{"formula": "monoclinic Ti₆C₃N₂", "sg": "C2/m", "xc": "DFT-HSE06", "DOS near EF (about ±0.4 eV) [states/eV per atom]": 0.272}
{"formula": "tetragonal HfMn₂Cu₃ intermetallic", "sg": "P4/mmm", "case": "cell parameters taken from HfMn₂Zn₃", "xc": "DFT-PBEsol", "DOS near EF (about ±0.4 eV) [states/eV per atom]": 0.947, "maximum spin magnetic moment on a single atom [Bohr magnetons]": 3.585}
{"formula": "tetragonal tungsten silicide W₅Si₃", "sg": "I4/mcm", "case": "ε_biax = +0.8% in the (110) plane", "xc": "DFT-HSE06", "DOS near EF (about ±0.4 eV) [states/eV per atom]": 0.450, "energy difference ΔE with respect to the unstrained lattice [meV/atom]": 3.112, "average in-plane stress (tensile positive) [GPa]": 4.242}
{"formula": "tetragonal zirconium cobalt silicide ZrCo₂Si₃", "sg": "I4/mmm", "xc": "DFT-r2SCAN", "DOS near EF (about ±0.4 eV) [states/eV per atom]": 0.507}
{"formula": "orthorhombic Cu₂GeSeTe₂", "sg": "Cmc2₁", "xc": "BEEF-vdW", "DOS near EF (about ±0.4 eV) [states/eV per atom]": 0.286}
{"formula": "trigonal titanium indium gallium nitride Ti₉In₂GaN₃", "sg": "P-3m1", "xc": "LAK", "DOS near EF (about ±0.4 eV) [states/eV per atom]": 1.060}
{"formula": "orthorhombic ScTiNi intermetallic", "sg": "Pnma", "xc": "DFT-PBEsol", "DOS near EF (about ±0.4 eV) [states/eV per atom]": 0.865, "G_VRH [GPa]": 40.29, "E_Hill [GPa]": 108.2, "Poisson's ratio from the Hill-averaged bulk and shear moduli": 0.342, "speed of sound (longitudinal, polycrystalline) [km s⁻¹]": 5.716, "isotropic aggregate VS [km s⁻¹]": 2.798}
{"formula": "rhombohedral Ta₄MoSSe₉", "sg": "R3m", "case": "ε_biax = +1.2% in the (0001) plane", "xc": "r2SCAN+rVV10", "DOS near EF (about ±0.4 eV) [states/eV per atom]": 0.521, "energy difference ΔE with respect to the unstrained lattice [meV/atom]": 4.320, "average in-plane stress (tensile positive) [GPa]": 2.638}
{"formula": "orthorhombic Pt₃Ni₄ intermetallic", "sg": "Immm", "case": "alternating spin-up and spin-down (010) planes", "xc": "DFT-PBEsol", "DOS near EF (about ±0.4 eV) [states/eV per atom]": 1.791, "maximum spin magnetic moment on a single atom [Bohr magnetons]": 0.494, "total energy minus that of the run with ferromagnetic starting moments [meV per Ni atom]": 25.57}
{"formula": "tetragonal Cr₃FeCo₄ intermetallic", "sg": "I4/mmm", "case": "ε_biax = +1.5% in the (001) plane", "xc": "DFT-r2SCAN", "remark": "doubtful", "DOS near EF (about ±0.4 eV) [states/eV per atom]": 0.925, "maximum spin magnetic moment on a single atom [Bohr magnetons]": 2.734}
{"formula": "MoNbS4", "sg": "Pmmn", "xc": "HISS", "DOS near EF (about ±0.4 eV) [states/eV per atom]": 0.279}
{"formula": "cubic cobalt copper selenide Co₄CuSe₈", "sg": "F-43m", "case": "ε_biax = -1% in the (111) plane", "xc": "DFT-PBEsol", "DOS near EF (about ±0.4 eV) [states/eV per atom]": 0.528, "energy difference ΔE with respect to the unstrained lattice [meV/atom]": 0.566, "average in-plane stress (tensile positive) [GPa]": -0.566}
{"formula": "monoclinic CoPtIr₂Ge₂Si₆", "sg": "Pm", "case": "ε_biax = -3% in the (001) plane", "xc": "HISS+SOC", "DOS near EF (about ±0.4 eV) [states/eV per atom]": 0.213}
{"formula": "Ta2MoWSi2C6", "sg": "Cm", "case": "+1.2% biaxial strain in the (001) plane", "xc": "r2SCAN+D3(BJ)-ATM", "DOS near EF (about ±0.4 eV) [states/eV per atom]": 0.380, "energy difference ΔE with respect to the unstrained lattice [meV/atom]": 4.148, "average in-plane stress (tensile positive) [GPa]": 4.444}
{"formula": "cubic PuTl₃ intermetallic", "sg": "Pm-3m", "case": "ε_biax = +1.5% in the (111) plane", "xc": "DFT-PBEsol", "DOS near EF (about ±0.4 eV) [states/eV per atom]": 1.821, "maximum spin magnetic moment on a single atom [Bohr magnetons]": 5.375, "energy difference ΔE with respect to the unstrained lattice [meV/atom]": 4.050, "average in-plane stress (tensile positive) [GPa]": 1.596}
{"formula": "cubic magnesium gold aluminum silicide Mg₄Au₈Al₃Si", "sg": "Pm-3m", "xc": "r2SCAN+rVV10", "DOS near EF (about ±0.4 eV) [states/eV per atom]": 0.272}
{"formula": "NbMo3SSe7", "sg": "P3m1", "case": "+1.6% biaxial strain in the (0001) plane, other dimensions held", "xc": "GFN1-xTB (tight binding)", "DOS near EF (about ±0.4 eV) [states/eV per atom]": 0.302}
{"formula": "tetragonal WMnFeGa intermetallic", "sg": "P4₂22", "case": "at 15 GPa", "xc": "LAK", "DOS near EF (about ±0.4 eV) [states/eV per atom]": 0.298}
{"formula": "orthorhombic Ca₈Mg₅Zn intermetallic", "sg": "Cmmm", "case": "at 4 GPa", "xc": "DFT-r2SCAN", "DOS near EF (about ±0.4 eV) [states/eV per atom]": 0.713}
{"formula": "orthorhombic tantalum selenide TaSe₅", "sg": "Cmcm", "case": "at 3 GPa", "xc": "HSE06+D3(BJ)", "DOS near EF (about ±0.4 eV) [states/eV per atom]": 0.265}
{"formula": "monoclinic Cu₃AuAg₂Zn₈ intermetallic", "sg": "Pm", "case": "at 5 GPa", "xc": "DFT (LDA)", "remark": "doubtful: the cells may differ in a second way, such as a distortion that only some of them made, so their differences needn't come from the stated change", "DOS near EF (about ±0.4 eV) [states/eV per atom]": 0.273}
{"formula": "Sn5S2Se4Te4", "sg": "P3m1", "xc": "r2SCAN+rVV10", "DOS near EF (about ±0.4 eV) [states/eV per atom]": 0.232}
{"formula": "tetragonal MgMnCoPt intermetallic", "sg": "P-42m", "case": "ε_biax = +1% in the (100) plane", "xc": "DFT-r2SCAN", "DOS near EF (about ±0.4 eV) [states/eV per atom]": 0.623, "spin polarization near the Fermi level [%]": -38.75, "maximum spin magnetic moment on a single atom [Bohr magnetons]": 3.752, "energy difference ΔE with respect to the unstrained lattice [meV/atom]": 1.170, "average in-plane stress (tensile positive) [GPa]": 1.335}
{"formula": "tetragonal LiZrIrSn intermetallic", "sg": "P4/nmm", "xc": "DFT-r2SCAN", "DOS near EF (about ±0.4 eV) [states/eV per atom]": 0.507, "relative energy vs. F-43m ordering [meV/atom]": 372.7}
{"formula": "cubic potassium iron oxide KFeO₃", "sg": "Pm-3m", "case": "120° spiral spin structure", "xc": "DFT (LDA)", "DOS near EF (about ±0.4 eV) [states/eV per atom]": 0.674, "maximum spin magnetic moment on a single atom [Bohr magnetons]": 1.889, "energy relative to the FM-initialized state [meV per Fe atom]": 93.84}
{"formula": "Mn2FeAl3", "sg": "P4/mmm", "case": "-2% biaxial strain in the (001) plane", "xc": "PBEsol+SOC", "DOS near EF (about ±0.4 eV) [states/eV per atom]": 0.867, "maximum spin magnetic moment on a single atom [Bohr magnetons]": 2.029, "magnitude of the largest atomic orbital magnetic moment [Bohr magnetons]": 0.039}
{"formula": "orthorhombic zirconium niobium rhenium sulfide Zr₂NbReS₈", "sg": "Imm2", "case": "+1.5% uniaxial strain parallel to [001]", "xc": "DFT-r2SCAN", "DOS near EF (about ±0.4 eV) [states/eV per atom]": 0.274}
{"formula": "cubic molybdenum zinc oxide Mo₂ZnO₄", "sg": "Fd-3m", "case": "-1.5% uniaxial strain parallel to [110]", "xc": "DFT-r2SCAN", "DOS near EF (about ±0.4 eV) [states/eV per atom]": 0.494, "energy difference ΔE with respect to the unstrained lattice [meV/atom]": 0.791, "uniaxial stress σ (positive in tension) [GPa]": -1.421}
{"formula": "monoclinic Pt₁₀FeNi intermetallic", "sg": "P2/m", "xc": "DFT-PBEsol", "remark": "not the ground state", "DOS near EF (about ±0.4 eV) [states/eV per atom]": 1.073, "spin polarization near the Fermi level [%]": -7.49, "maximum spin magnetic moment on a single atom [Bohr magnetons]": 3.257}
{"formula": "orthorhombic Sc₃Hf₂ZrIr₆ intermetallic", "sg": "Cmmm", "xc": "DFT-PBEsol", "DOS near EF (about ±0.4 eV) [states/eV per atom]": 0.562}
{"formula": "tetragonal Fe₂TeS₆", "sg": "P4₂/mnm", "case": "at 15 GPa", "xc": "rSCAN", "DOS near EF (about ±0.4 eV) [states/eV per atom]": 0.429, "spin polarization near the Fermi level [%]": -28.68, "maximum spin magnetic moment on a single atom [Bohr magnetons]": 1.382}
{"formula": "orthorhombic strontium manganese iridium arsenide SrMnIrAs₂", "sg": "F222", "case": "-0.8% uniaxial strain parallel to [001]", "xc": "DFT-PBEsol", "DOS near EF (about ±0.4 eV) [states/eV per atom]": 0.544, "maximum spin magnetic moment on a single atom [Bohr magnetons]": 2.428, "energy difference ΔE with respect to the unstrained lattice [meV/atom]": 0.193, "uniaxial stress σ (positive in tension) [GPa]": -0.361}